[r²SCAN] Ca₂MnS₃ (#12): largest spin moment on one atom = 4.417 μB
[GGA-PBEsol] Lu₃Pb₇ (#65): bulk modulus = 58 GPa